a-HfO2/a-InGa3Zn2O8 interface with a nearby oxygen vacancy, distance from interface 1 into the amorphous InGa3Zn2O8: 1.4 Å
functional: r²SCAN
remark: one site in one model; one charge is only metastable; includes a wider rearrangement of the stack; a lower structure may be missing; the same calculation in HSE06 missed its lab check
(+2/+1) charge transition level above the VBM of amorphous InGa3Zn2O8: 4.71 eV
(+2/0) charge transition level above the VBM of amorphous InGa3Zn2O8: 3.07 eV

W_Ga-H complex near the a-Al2O3/a-InGa3Zn2O8 interface, distance from interface 1 into the amorphous InGa3Zn2O8: 6.4 Å
functional: HISS
remark: one site in one model; includes a wider rearrangement of the stack; an unsure charge correction; not checked against measurements
(+4/+3) charge transition level above the VBM of amorphous InGa3Zn2O8: 2.71 eV